cubic Laves phase CaNi₂, under biaxial strain of +2.4% in the (001) plane, other dimensions fixed
functional: PET-OMAD-S (machine-learned potential)
strain energy per atom: 11.03 meV per atom
direction-averaged in-plane stress σ_ip (positive for tension): 4.751 GPa

ZrSi₂O₆ [C2], uniaxial [010] strain of +3.6%
functional: GGA-PBEsol
strain energy per atom: 2.341 meV per atom
tension-positive uniaxial stress: 1.488 GPa

monoclinic GaAlO₃, under biaxial strain of +3.6% in the (010) plane, other dimensions fixed
functional: RPBE
strain energy per atom: 29.09 meV per atom
direction-averaged in-plane stress σ_ip (positive for tension): 11.19 GPa

GeSi₁₁ [P4̄m2], (001) biaxial strain, ε = +3.6%
functional: r²SCAN
strain energy per atom: 27.79 meV per atom
direction-averaged in-plane stress σ_ip (positive for tension): 5.861 GPa

ordered Cd₀.₂₅Hg₀.₂₅Zn₀.₅S [P3m1], (0001) biaxial strain, ε = +2%
functional: r²SCAN
strain energy per atom: 5.514 meV per atom
direction-averaged in-plane stress σ_ip (positive for tension): 2.023 GPa

W₂Ni₃Si [P6₃/mmc], uniaxial [0001] strain of -1%
functional: SevenNet-l3i5 (machine-learned potential)
strain energy per atom: 1.124 meV per atom
tension-positive uniaxial stress: -2.954 GPa

ordered RuGe₀.₅Si₀.₅ [P4/mmm], (110) biaxial strain, ε = +1%
functional: MACE-MPA-0 (machine-learned potential)
strain energy per atom: 2.877 meV per atom
direction-averaged in-plane stress σ_ip (positive for tension): 3.382 GPa

CeZn₅ [P6/mmm], (112̄0) biaxial strain, ε = +2.4%
functional: PET-OMat-S (machine-learned potential)
strain energy per atom: 7.830 meV per atom
direction-averaged in-plane stress σ_ip (positive for tension): 2.811 GPa

Sn3Si7 [R3m], +3% uniaxial strain along [11-20], other dimensions held
functional: PET-OMAD-S (machine-learned potential)
strain energy per atom: 7.317 meV per atom
tension-positive uniaxial stress: 3.204 GPa

Ge₂Bi₂SeTe₄ [Cm], (001) biaxial strain, ε = +1%
functional: GGA-PBEsol
strain energy per atom: 1.400 meV per atom
direction-averaged in-plane stress σ_ip (positive for tension): 0.824 GPa

ordered Ge₀.₇₅Si₀.₂₅ [C2/m], (001) biaxial strain, ε = -1%
functional: Tersoff (force field)
strain energy per atom: 2.452 meV per atom
direction-averaged in-plane stress σ_ip (positive for tension): -1.813 GPa

Sn₂Sb₂Se₅ [Cm], under biaxial strain of +2.4% in the (001) plane, other dimensions fixed
functional: PET-OMat-S (machine-learned potential)
strain energy per atom: 8.061 meV per atom
direction-averaged in-plane stress σ_ip (positive for tension): 1.675 GPa

chalcopyrite AgAlSe2 [I-42d], -4.5% biaxial strain in the (100) plane
functional: PET-OMAD-S+D3(BJ) (machine-learned potential)
strain energy per atom: 14.72 meV per atom
direction-averaged in-plane stress σ_ip (positive for tension): -2.319 GPa

indium phosphide (InP), uniaxial [001] strain of +0.8%
functional: GFN1-xTB (tight binding)
strain energy per atom: 0.253 meV per atom
tension-positive uniaxial stress: 0.379 GPa

silica (SiO₂) [P6₂22], (101̄0) biaxial strain, ε = -1%
functional: GGA-PBE
strain energy per atom: 1.910 meV per atom
direction-averaged in-plane stress σ_ip (positive for tension): -2.089 GPa

ordered Ge₀.₅Si₀.₅O₂ [Cmmm], uniaxial [001] strain of -2.4%
functional: GGA-PBEsol
strain energy per atom: 8.400 meV per atom
tension-positive uniaxial stress: -12.98 GPa